Calculated properties

We ran r2SCAN on Gd3Mg3HgGa2 (P-62m) and found that its total magnetic moment per atom is 0.00 Bohr magnetons per atom.

We ran r2SCAN on GaAuSr3 (C2/m, No. 12) and found that its total magnetic moment per atom is 0.07 Bohr magnetons per atom.

When TiMnRu2 (P4/mmm) is calculated with r2SCAN, the total magnetic moment per atom is 0.00 Bohr magnetons per atom.

We ran r2SCAN on CrAlCdS4 (P4122, No. 91) and found that its total magnetic moment per atom is 0.00 Bohr magnetons per atom.

When Y6MgFe2 (Immm) is calculated with r2SCAN, the total magnetic moment per atom is 0.23 Bohr magnetons per atom.

When Ra6EuCl2F12 (P-6) is calculated with r2SCAN, the total magnetic moment per atom is 0.33 Bohr magnetons per atom.

When Co2ZnPbF8 (P2/m, No. 10) is calculated with r2SCAN+U, the total magnetic moment per atom is 0.00 Bohr magnetons per atom.

When La5Pt2Sn (I4/mcm) is calculated with r2SCAN, the total magnetic moment per atom is 0.06 Bohr magnetons per atom.

We ran r2SCAN on Ni2Pd6Cu3 (P-1) and found that its total magnetic moment per atom is 0.27 Bohr magnetons per atom.

When OsPbLi2Cl8 (P-1, No. 2) is calculated with r2SCAN+rVV10, the total magnetic moment per atom is 0.00 Bohr magnetons per atom.

When Mn6O7F5 (Cm, No. 8) is calculated with r2SCAN+U, the total magnetic moment per atom is 0.00 Bohr magnetons per atom.

When AmCa2SbO6 (Pc, No. 7) is calculated with r2SCAN, the total magnetic moment per atom is 0.60 Bohr magnetons per atom.

When CrEu2H6 (Fm-3m, No. 225) is calculated with r2SCAN, the total magnetic moment per atom is 1.33 Bohr magnetons per atom.

We ran r2SCAN on RuLi4SbO6 (C2, No. 5) and found that its total magnetic moment per atom is 0.00 Bohr magnetons per atom.

We ran r2SCAN on Bi4Ti2Hf3 (C2/m, No. 12) and found that its total magnetic moment per atom is 0.00 Bohr magnetons per atom.

We ran r2SCAN+rVV10 on PuCs2Br4Cl2 (C2/m, No. 12) and found that its total magnetic moment per atom is 0.00 Bohr magnetons per atom.

When Sc4CoPd3 (P4/mmm) is calculated with r2SCAN, the total magnetic moment per atom is 0.00 Bohr magnetons per atom.

We ran r2SCAN+rVV10 on Bi2MnLa6 (P-62m, No. 189) and found that its total magnetic moment per atom is 0.15 Bohr magnetons per atom.

We ran r2SCAN on Cu2TiZr (Fm-3m, No. 225) and found that its total magnetic moment per atom is 0.46 Bohr magnetons per atom.

When AlTaMn2 (P4/mmm, No. 123) is calculated with r2SCAN, the total magnetic moment per atom is 1.04 Bohr magnetons per atom.

When Tl3Ce2ScS6 (C2/m) is calculated with r2SCAN+rVV10, the total magnetic moment per atom is 0.17 Bohr magnetons per atom.

We ran r2SCAN+U on Fe2PbBa3O9 (P-3m1, No. 164) and found that its total magnetic moment per atom is 0.53 Bohr magnetons per atom.

We ran r2SCAN on ZnIr3Np2 (R-3m, No. 166) and found that its total magnetic moment per atom is 1.21 Bohr magnetons per atom.

We ran r2SCAN+U on Sr2YCu2CoO7 (Ima2) and found that its total magnetic moment per atom is 0.00 Bohr magnetons per atom.